## the 180° domain wall on (21-30) in wurtzite GaN, an IDB* with a kink every 2½ cells, whose step moves those kinks, at +2% biaxial strain across the polar axis
r2SCAN+rVV10 results
remark: not checked against measurements; small changes of the gap are unreliable
calculated VBM–CBM gap (of a single domain, on the supercell's k-mesh): 2.12 eV
calculated VBM–CBM gap (with the walls, on the supercell's k-mesh): 2.09 eV
valence band maximum referenced to the monodomain VBM: 0.04 eV
CBM relative to the single-domain CBM: 0.02 eV

## polar Pca2₁ ZrO2 containing Er on 6.25% of cation sites together with compensating O-site vacancies on 1.56% of O sites, stress-free, one Zr30Er2O63 SQS, homogeneous ferroelectric reversal, oxygen shifting across the cation planes via the Pbcm phase
r2SCAN+rVV10 results
remark: 4f levels left out
volume per cation at the transition state: 33.41 Å^3
calculated VBM–CBM gap (at the transition state): 3.55 eV

## gaseous AsOBr3, name: tribromooxoarsenic
binary-encounter-Bethe (BEB) theory on Hartree-Fock orbitals with an ωB97M-V threshold results
remark: not checked against measurements
Maxwellian EII rate coefficient at kT_e = 2 eV: 3e-16 m³/s
Maxwellian EII rate coefficient at kT_e = 3 eV: 2.8e-15 m³/s
Maxwellian EII rate coefficient at kT_e = 5 eV: 2e-14 m³/s
Maxwellian EII rate coefficient at kT_e = 10 eV: 1.1e-13 m³/s

## wurtzite zinc monoxide, copper-vacancy pair (Cu(Zn)–V(Zn)), lowest-energy configuration for each charge state
DFT-HSE06 results
remark: not checked against measurements
V_rel (q = -1, EF = VBM): 0.5 Å^3
ΔV_rel (q = -1, EF = EC): -2.1 Å^3
biaxial strain coefficient of the formation energy ((001) plane, tensile strain positive) in charge state -1, Fermi energy at the valence-band maximum: 0 meV/%
minimum ∂E_form/∂ε over orientations, uniaxial tension along [100] with lateral relaxation, charge state -1, Fermi level at Ev: -6 meV/%
max. dE_f/dε over orientations (uniaxial stress ∥ [100], tensile ε > 0, q = -1, EF = E_VBM): 13 meV/%

## gaseous MoO2Cl2(OMe2), name: dichloro(dimethyl ether)dioxomolybdenum
ωB97X-D3(BJ) results
charge on the Mo atom from Hirshfeld population analysis (HPA): 0.86 e
Hirshfeld charge on each terminal O atom bonded to the central Mo: -0.30 e
Hirshfeld charge on each Cl atom: -0.19 e
Hirshfeld charge on the dimethyl ether ligand: 0.13 e

## chd adsorbed on Al-terminated RuAl(100), chd: 1,3-cyclohexadiene
rev-vdW-DF2 results
remark: this method missed its lab check
chemisorption or physisorption energy (negative if bound): -1.75 eV
formation energy relative to CH4(g) and H2(g): 4.80 eV

## gaseous BiI, name: bismuth monoiodide
r2SCAN-D4//ωB97X-D3(BJ) results
remark: not checked against measurements; a ground state's spin is unsure; probably a little low, as the bonds to iodine come out too short
negative-ion vertical detachment energy: 1.64 eV

## aqueous [Ga(C6H6O7)(H2O)4]⁺, octahedral, singlet, ligand bound by 1 alcohol O and 1 carboxyl O, protonated at carboxyl O ×2; ligand, in any protonation state: citrate
ωB97M-V/SMD//B3LYP-D4 with 12 explicit outer waters results
total IAO charge on the outer water molecules: 0.56 e

## TiN(111), with a full layer of O in the places of the next N, and H on one O in three, N atom (in H5N2, which has no bond to the surface; bonded to 2 H and N; donating an H bond to O) of reacted N2H4 (turned into H5N2 (with H from the slab, with no bond to the surface)), coverage 1.08 per nm²
r2SCAN ΔSCF on r2SCAN+rVV10 geometries results
remark: not checked against measurements; an idealized termination; other products may be lower; the hole is probably overscreened in this small cell; a charge-transfer final state, so the main line may lie higher
N 1s core-level shift relative to N bonded to 2 H and one N in gas-phase N2H4 after adding the work function of the adsorbate-free surface: -0.96 eV
screening contribution to the N 1s binding energy shift with respect to N bound to 2 H and N in gaseous N2H4 (adsorbate-free surface work function added): -2.38 eV

## α-quartz SiO2(0001) (9.7 geminal silanols per nm²) with adsorbed H2O, molecular adsorbate, areal density 0.70 nm⁻²
r2SCAN+rVV10 results
net charge of the adsorbed species by Bader partitioning: 0.03 e
E_vac(after adsorption) − E_vac(before adsorption): -0.15 eV

## beta-Ga2O3 (C2/m), interstitial H next to interstitial O, charge +1, on the O site with 3 Ga at 1.84 to 1.94 Å
DFT-r2SCAN results
remark: such values missed their lab check
initial-state chemical shift of the oxygen 1s binding energy for one atom 3.3 Å from the centre of the defect, referenced to the perfect lattice: 0.39 eV
initial-state chemical shift of the oxygen 1s binding energy for one atom 3.5 Å from the centre of the defect, referenced to the perfect lattice: 0.56 eV

## HfZrO4 (P21), Al on Zr's site, an ordered alloy
DFT-r2SCAN results
shortest Al–O bond length, q = +1: 1.84 Å
off-centre displacement of the Al atom at charge +1: 0.45 Å

## 4H-carborundum (P6_3mc), phosphorus-vacancy pair (P(Si)–V(Si)), 4H polytype, charge -1, spin 1, on the hexagonal site of Si and the quasi-cubic site of Si, about Cs symmetry, nucleus: C with 3 Si at 1.82 Å, 3.32 Å from the atom with the most spin
PBEsol on HSE06 geometries results
isotropic ¹³C hyperfine coupling constant: 48.3 MHz
dipolar ¹³C hyperfine coupling constant T (A∥ = a_iso + 2T): 16.8 MHz
spin density integrated over the atom's Voronoi cell: 0.398 electrons

## HF + Hf(OH)3(NH2) → NH3 + HfF(OH)3 (in water), 1 mol dm⁻³ in pure water, undissociated forms, no explicit solvent
PBE0-D3(BJ)/SMD//B3LYP-D4 results
remark: checked against only a few measurements; the continuum hydrates HF too weakly
reaction Gibbs energy ΔrG at 25 °C: -128.2 kJ mol⁻¹

## the gas-phase dissociation SnMe3⁺ → SnMe2⁺ + CH3
ωB97M-V//ωB97X-D3(BJ) results
remark: not checked against measurements
ΔE_diss(0 K): 3.02 eV

## oxygen interstitial in an orthorhombic Hf0.5Zr0.5O2 capacitor with W(001) electrodes, N = 7.5×10¹³ cm⁻², 1.9 Å from the electrode's outermost plane at interface 1
DFT-PBEsol results
remark: one site in one model
electrons donated by the defect to the electrode (Bader): -0.82
Q_Bader(O): -1.29 e

## amorphous InGaZnO4, Zn atom (neighbours O at 1.94, 2.08 and 2.10 Å; H at 1.60 Å; nearest metal In at 2.88 Å; 1.6 Å from the defect) at interstitial H (charge -1; as H on metal; nearest metals Zn at 1.6 Å, In at 2.0 Å, Zn at 2.5 Å, Zn at 2.5 Å and Ga at 3.0 Å)
HSE06 on r2SCAN geometries results
remark: such values missed their lab check; a learned potential made the glass; usually not the lowest form at this charge; the sign means little, as η is near 1
⁶⁷Zn NMR quadrupolar coupling parameter C_Q: -36.5 MHz
quadrupolar asymmetry parameter ηQ: 0.95

## amorphous ternary oxide containing gallium and zinc in a mole ratio of 1 to 5, Ga atom (bonded to 4 O at 1.80 to 1.86 Å), non-defective cell, melt-quench realization 1
LAK on r2SCAN geometries results
remark: such values missed their lab check; a learned potential made the glass
⁷¹Ga quadrupolar coupling constant C_Q: 17.9 MHz

## nitrogen incorporated in place of oxygen in the amorphous In2O3 network, on a fourfold-coordinated O site with In neighbors at 2.12, 2.15, 2.17 and 2.47 Å in the defect-free host
DD-PBE0 results
remark: a learned potential made the glass; not checked against measurements, and a related check on crystals missed; a single hole may be bound too weakly; one site in one model
Ec − ε(0/−): 0.70 eV
ε(0/−) − Ev: 1.96 eV

## the gas-phase abstraction AlF3 + SiH3 → AlF2 + SiH3F
ωB97M-V//ωB97X-D3(BJ) results
ratio of the Eckart tunneling-corrected to the uncorrected rate constant for the highest TS at 100 °C: 1
ratio of the Eckart tunneling-corrected to the uncorrected rate constant for the highest TS at 200 °C: 1
ratio of the Eckart tunneling-corrected to the uncorrected rate constant for the highest TS at 300 °C: 1
ratio of the Eckart tunneling-corrected to the uncorrected rate constant for the highest TS at 400 °C: 1

## bare Cu(111) slab, N atom (in C6H18N3Ti; bonded to 2 C and Ti; one of 3 alike) of the adsorbed product of the step Ti(NMe2)4 → Ti(NMe2)3* + NMe2*, at a coverage of 1.14/nm²
r2SCAN on r2SCAN+rVV10 geometries results
remark: the product may have lower forms
ground-state partial charge on N from Bader analysis: -1.24 e
Bader charge of N with the core hole (hole charge included): -1.19 e
ΔN_Bader of the adsorbate (core-hole state minus ground state, overestimates charge transfer): 0.67

## the gas-phase dissociative ionization e⁻ + RuO2F → RuO2⁺ + F + 2 e⁻
CCSD(T)//ωB97X-D3(BJ) results
remark: not checked against measurements; some of this molecule's thresholds have a large triples correction
thermochemical threshold Eth(0 K): 13.97 eV

## NCO⁻ formation from BCl2(NCO) by gas-phase DEA with loss of neutral BCl2
B2GP-PLYP-D3(BJ)//ωB97X-D3(BJ) results
remark: not checked against measurements
thermochemical threshold Eth(0 K): 2.16 eV

## Ni5Al3 (Cmmm), off-center substitutional Cl at the Ni site, Ni(4h), setting with a < b
PBEsol + defect scattering theory results
remark: not checked against measurements
direction-averaged residual resistivity per atomic percent in the dilute limit: 40.8 μΩ cm per at.%